Computed values

1. MoZr2Ge2(1 0 0) (P4/mbm), film thickness 13.6 Å: DFT-HSE06 average DOS within approximately ±0.2 eV of the Fermi level 0.515 states/eV per atom
2. Zn2BaAsSb(1 0 0) (P4/nmm), film thickness 4.8 Å: DFT-r2SCAN average DOS within approximately ±0.2 eV of the Fermi level 0.316 states/eV per atom
3. Rh2BaGeP, (100) film, thickness ≈ 8 Å, Ru substituted for the outermost Rh: DFT-PBEsol average DOS within approximately ±0.2 eV of the Fermi level 0.544 states/eV per atom
4. Sc3AsS2(10-10) (P-3m1), film thickness 9.6 Å: DFT-r2SCAN average DOS within approximately ±0.2 eV of the Fermi level 0.499 states/eV per atom
5. CaLa4N4 (I4/m): SG4 average DOS within approximately ±0.2 eV of the Fermi level 0.577 states/eV per atom
6. Ti3Hf3Ge2Si(10-10) (P-62m), film thickness 18.1 Å: DFT-r2SCAN average DOS within approximately ±0.2 eV of the Fermi level 0.693 states/eV per atom
7. NiTaHf2 (P4/mmm): DFT-HSE06 average DOS within approximately ±0.2 eV of the Fermi level 0.530 states/eV per atom, mean Fermi velocity ⟨vF⟩ 3.623 10⁵ m/s
8. Pd3Ge(0 1 0) (Pnma), film thickness 3.9 Å: SG4 average DOS within approximately ±0.2 eV of the Fermi level 0.558 states/eV per atom
9. CuPrSb2(1 0 0) (P4/nmm), film thickness 4.3 Å: DFT-r2SCAN average DOS within approximately ±0.2 eV of the Fermi level 0.743 states/eV per atom, spin polarization near EF 56.16 %, largest on-site spin moment 2.209 μB
10. CuAu2Ta(1 1 0) (P4/mmm), film thickness 4.1 Å: DFT-r2SCAN average DOS within approximately ±0.2 eV of the Fermi level 0.702 states/eV per atom
11. V3Zn3Al (P63/m), (0001) surface, 10.9 Å film: DFT-PBEsol average DOS within approximately ±0.2 eV of the Fermi level 0.779 states/eV per atom
12. Hf2TaSe3Te3 (Cm), sheet, 2 layers: r2SCAN+D3(BJ)-ATM+SOC average DOS within approximately ±0.2 eV of the Fermi level 0.377 states/eV per atom
13. AlCuRu4Mo2(11-20) (R-3m), film thickness 6.4 Å: r2SCAN+D3(BJ)+SOC average DOS within approximately ±0.2 eV of the Fermi level 0.782 states/eV per atom
14. ordered Hf0.5Ti0.5NbO4(1 0 0) (Imm2), film thickness 10.1 Å: HISS average DOS within approximately ±0.2 eV of the Fermi level 0.224 states/eV per atom
15. NiPtS4 (P2/m): DFT (LDA) average DOS within approximately ±0.2 eV of the Fermi level 0.345 states/eV per atom
16. AuPd2Ba(10-10) (R-3m), film thickness 5.3 Å: optB88-vdW average DOS within approximately ±0.2 eV of the Fermi level 0.448 states/eV per atom